Within SevenNet-0 (machine-learned potential), rhombohedral Hf1 Mg1 O3 (R-3, rhombohedral) is found to have an energy of formation of -3.21 eV per atom.
Within r2SCAN, tetragonal Hf2 O5 Sc2 Se2 (I4/mmm, tetragonal) is found to have an energy of formation of -3.10 eV per atom.
tetragonal P2 Pb1 Zn1 (I-42d, tetragonal) (+3% biaxial strain parallel to (001)) was studied in PET-OMat-S+D3(BJ) (machine-learned potential), where its energy relative to the unstrained cell equals 10.52 meV/atom and its mean in-plane stress, positive in tension equals 2.312 GPa.
Within HSE06, triclinic Ga2 O3 S3 Si2 (P1, triclinic) is found to have a theoretical smallest direct gap of 3.202 eV.
Within r²SCAN+rVV10, monoclinic S5 Se1 W2 Zr1 (Cm, monoclinic) (under biaxial strain of +2.25% in the (001) plane, other dimensions fixed) is found to have a mean distance to the nearest neighbour of 2.463 Å, a shortest distance from W to its first shell of neighbours of 2.381 Å and a longest distance from W to its first shell of neighbours of 2.833 Å.
tetragonal Cu6 Ta1 Te8 V1 (P-4m2, tetragonal) was studied in r2SCAN, where its energy of formation equals -0.32 eV per atom.
Hf2PdCu (P4/mmm) was studied in PBEsol, where its energy of formation equals -0.37 eV per atom.
Ta2Nb4MoW5 (Cm) was studied in PBEsol, where its energy of formation equals -0.06 eV per atom.